AlN in the wurtzite structure, (0001) film at -1% biaxial strain by r²SCAN+rVV10 → average Bader charge of Al 2.50 e, average Bader charge of N -2.50 e